Simulation summary

Mg5Fe3H20 in I-4m2 by DFT-r2SCAN → calculated E_gap 2.27 eV
GeRu2O5 in P-1, no. 2 by DFT-r2SCAN → calculated E_gap 0.00 eV
SrTi3Au5 in Cmcm, no. 63 by DFT-r2SCAN → calculated E_gap 0.00 eV
Cs10MoAs14O3SI2 in P1, no. 1, start: HSE06 by GW (G₀W₀@HSE06) → calculated E_gap 2.42 eV
ScCo2Pt in P4mm, no. 99 by DFT-r2SCAN → calculated E_gap 0.00 eV
K7P3 in P63/mmc, no. 194 by HSE06 with spin-orbit coupling → calculated E_gap 0.53 eV
La2(Te2O4)(SO4)2 in P-1, no. 2 by r2SCAN+rVV10 → calculated E_gap 1.61 eV
BiGaO3 in P21/m, no. 11 by DFT-HSE06 → calculated E_gap 2.89 eV
Be7Mn2O11 in P21, no. 4 by DFT-HSE06 → calculated E_gap 2.20 eV
Nb2V5O10 in P-1, no. 2 by DFT-HSE06 → calculated E_gap 1.51 eV
Nb5Si2 in P4/mbm by DFT-r2SCAN → calculated E_gap 0.00 eV
In2NbO3 in P21 by DFT-r2SCAN → calculated E_gap 0.00 eV
LiCuMg5NiO8 in Immm by r2SCAN+U → calculated E_gap 1.10 eV
LaV2Cu2 in P-3m1, no. 164 by DFT-r2SCAN → calculated E_gap 0.00 eV
PbInTeI in Pmm2, no. 25 by DFT-HSE06 → calculated E_gap 0.00 eV
La3Au5Si2 in C2/m, no. 12, ISPIN = 1 by DFT-r2SCAN → calculated E_gap 0.00 eV